Calculated properties

Si7C in P-43m / PET-MAD-S 1.6 (machine-learned potential) / formation energy 0.17 eV atom⁻¹